## RhCu5 (Cmmm), (100) surface, 3.7 Å film
HSE06 results
work function φ: 4.62 eV